Formula	Symmetry	Method	Result
Mo5V4	No. 12	DFT (r2SCAN)	mean nearest-neighbour (NN) distance of molybdenum for a coordination number of 8 2.660 Å
TaMo7W	Imm2	DFT (r2SCAN)	mean nearest-neighbour (NN) distance of molybdenum for a coordination number of 8 2.743 Å
MoNb4Ta2W5	No. 8	DFT (r2SCAN)	mean nearest-neighbour (NN) distance of molybdenum for a coordination number of 8 2.786 Å; mean nearest-neighbour (NN) distance of tungsten for a coordination number of 8 2.794 Å
AlMo2Nb2W	No. 8	DFT (r2SCAN)	mean nearest-neighbour (NN) distance of molybdenum for a coordination number of 8 2.749 Å; mean nearest-neighbour (NN) distance of niobium for a coordination number of 8 2.794 Å